First-principles data

We ran r²SCAN on ruthenium incorporated on the molybdenum sublattice at the [1-10]-axis (112) symmetric tilt grain boundary of C11b-phase MoSi2 (1.22 solutes per nm² of boundary) (remark: not checked against measurements) and found that its segregation energy at the most favourable site relative to the corresponding bulk MoSi2 site, negative if bound is -0.33 eV.